- hafnium zirconium titanium selenide HfZrTi2Se8 (space group Pmm2, #25), In_Ti defect (site 1 of 2), substituted fraction x = 1/4: r2SCAN meta-GGA (remark: doubtful) total magnetization of the cell 0.109 μB, max. atomic spin moment m_s 0.025 μB
- GeSi11 (space group P-4m2, #115), neutral v_Si defect (site 3 of 6), supercell of 48 atoms: DFT (PBE) (remark: doubtful) total magnetization of the cell 0.299 μB, max. atomic spin moment m_s 0.020 μB
- β-cristobalite SiO2 (space group I-42d, #122), neutral Cu_i defect, biaxial ε_∥ = +1% on (001), 24 atoms/cell: MS2 total magnetization of the cell 1 μB, max. atomic spin moment m_s 0.247 μB
- fluorite-type SrF2, In_Sr defect, substituted fraction x = 1/8: mBJ total magnetization of the cell 1 μB, max. atomic spin moment m_s 0.734 μB
- MgP2SnS6, Si_P defect in a sheet, substituted fraction x = 1/6: DFT (PBEsol) total magnetization of the cell 0.999 μB, max. atomic spin moment m_s 0.066 μB
- RbAu intermetallic (space group Pm-3m, #221), Hg_Au defect, substituted fraction x = 1/16: RPBE+D3 (remark: doubtful) total magnetization of the cell 0.000 μB, max. atomic spin moment m_s 0.000 μB
- Ga2In2Se3Te (space group P3m1, #156), Bi_Te defect, substituted fraction x = 1/4: HSE06 hybrid DFT (remark: doubtful) total magnetization of the cell 0.001 μB, max. atomic spin moment m_s 0.003 μB
- Sn2S3Te (space group R-3m, #166), Bi_Te defect, substituted fraction x = 1/4: PBE+D3 (remark: doubtful: the moment doesn't fit the electron count, so bands are partly filled on this k-mesh) total magnetization of the cell 0.817 μB, max. atomic spin moment m_s 0.292 μB
- Ti2MnOs intermetallic (space group Fm-3m, #225), Co_Mn defect, substituted fraction x = 1/8: DFT (PBE) (remark: doubtful) total magnetization of the cell 2.865 μB
- InGaAl2N4 (space group I-4), Zn substituting for Al (site 2 of 2), 1 in 8: DFT (PBE) (remark: doubtful) total magnetization of the cell 0.379 μB, max. atomic spin moment m_s 0.053 μB
- FeAsCl (space group Pmn2_1, #31), neutral Fe_As defect, supercell of 24 atoms: DFT (PBEsol) total magnetization of the cell 3 μB, max. atomic spin moment m_s 2.591 μB
- Cs6Cl5Br (space group Cmmm), Se substituting for Cl (site 2 of 3), 20% Se: PBEsol+D3(BJ) (remark: doubtful: the moment doesn't fit the electron count, so bands are partly filled on this k-mesh) total magnetization of the cell 0.667 μB, max. atomic spin moment m_s 0.547 μB
- ilmenite NiTiO3 (space group R-3), Ta substituting for Ti, 1 in 8: AM05 total magnetization of the cell 15 μB, max. atomic spin moment m_s 1.443 μB
- indium gallium aluminum nitride InGa2Al3N6 (space group P3m1, #156), neutral Al_i defect, supercell of 48 atoms: DFT (PBE) total magnetization of the cell 1 μB, max. atomic spin moment m_s 0.103 μB
- indium aluminum phosphide In5AlP6 (space group P-4m2, #115), neutral v_In defect (site 3 of 3), supercell of 24 atoms: HSE06 hybrid DFT (remark: doubtful) total magnetization of the cell 0.250 μB, max. atomic spin moment m_s 0.029 μB
- rock-salt LiCl, Zn_Li defect, substituted fraction x = 1/27: r2SCAN+D3(BJ)-ATM total magnetization of the cell 1 μB, max. atomic spin moment m_s 0.402 μB
- indium antimonide InSb (space group P3m1, #156), neutral In_Sb defect, supercell of 36 atoms: r2SCAN meta-GGA (remark: doubtful) total magnetization of the cell 0.160 μB, max. atomic spin moment m_s 0.014 μB
- In3GaSe2S2 (space group P3m1), Cd substituting for In (next to 1 In and 3 S), 1 in 12: PBEsol+D3(BJ) (remark: doubtful: the moment doesn't fit the electron count, so bands are partly filled on this k-mesh) total magnetization of the cell 0.548 μB, max. atomic spin moment m_s 0.022 μB
- tungsten molybdenum telluride WMoTe4 (space group P-6m2, #187), P_Te defect (next to 3 Mo), substituted fraction x = 1/16: DFT (PBE) (remark: doubtful: the moment doesn't fit the electron count, so bands are partly filled on this k-mesh) total magnetization of the cell 0.654 μB, max. atomic spin moment m_s 0.171 μB
- Zr2TiSiO8 (space group I-4m2), Sb substituting for Ti, 1 in 4: DFT (PBE) total magnetization of the cell 0.998 μB, max. atomic spin moment m_s 0.200 μB
- lutetium niobium selenide LuNbSe4 (space group P-6m2, #187), Ti_Nb defect, (0001)-oriented, in-plane biaxial strain of -1%, 1 of 4 sites doped: DFT (PBE) (remark: doubtful) total magnetization of the cell 0.002 μB
- Mo4SSe7 (space group P3m1, #156), Al_Mo defect (site 2 of 4), substituted fraction x = 1/12: r2SCAN+D3(BJ) (remark: doubtful: the moment doesn't fit the electron count, so bands are partly filled on this k-mesh) total magnetization of the cell 1.934 μB, max. atomic spin moment m_s 0.697 μB
- magnesium mercury zinc sulfide MgHg2Zn3S6 (space group Cm, #8), Cu_Zn defect (site 3 of 3), substituted fraction x = 1/6: DFT (PBE) (remark: doubtful) total magnetization of the cell 0.266 μB, max. atomic spin moment m_s 0.091 μB
- rhombohedral LaOF (space group R-3m, #166), neutral v_F defect, supercell of 24 atoms: DFT (PBEsol) total magnetization of the cell 1 μB, max. atomic spin moment m_s 0.048 μB
- indium aluminum phosphide In4AlP5 (space group Cm, #8), Pb_In defect (site 2 of 4), substituted fraction x = 1/12: HSE06 hybrid DFT (remark: doubtful) total magnetization of the cell 0.500 μB, max. atomic spin moment m_s 0.049 μB
- Ga4SbAs3 (space group P3m1, #156), neutral v_Ga defect (site 4 of 4), supercell of 32 atoms: r2SCANh (remark: doubtful) total magnetization of the cell 0.000 μB, max. atomic spin moment m_s 0.000 μB
- cesium copper niobium selenide Cs2CuNbSe4 (space group Fddd, #70), Zn_Cu defect, dopant: Zn, 25%: DFT (PBE) (remark: doubtful) total magnetization of the cell 0.000 μB, max. atomic spin moment m_s 0.000 μB
- Li4Cl3Br (space group C2/m, #12), neutral v_Li defect (next to 1 Br and 5 Cl), 32-atom supercell under +3% (001) biaxial strain ({311} of the parent cubic lattice): optB88-vdW (remark: doubtful: the moment doesn't fit the electron count, so bands are partly filled on this k-mesh) total magnetization of the cell 0.651 μB, max. atomic spin moment m_s 0.130 μB
- cubic perovskite MnKF3 (space group Pm-3m, #221), Cu_Mn defect, dopant: Cu, 25%: PBE+U (remark: not the ground state) total magnetization of the cell 14 μB, max. atomic spin moment m_s 4.390 μB
- aluminum gallium nitride AlGaN2 (space group P3m1, #156), Zn_Ga defect, substituted fraction x = 1/9: r2SCAN meta-GGA (remark: doubtful: the moment doesn't fit the electron count, so bands are partly filled on this k-mesh) total magnetization of the cell 0.851 μB, max. atomic spin moment m_s 0.123 μB
- rutile (TiO2), vanadium at the titanium position, substituted fraction x = 1/8: LDA+U (remark: doubtful) total magnetization of the cell 1 μB
- ZnInAlO4 (space group Imma), neutral Zn vacancy, 28-atom cell: DFT (PBEsol) total magnetization of the cell 2 μB, max. atomic spin moment m_s 0.431 μB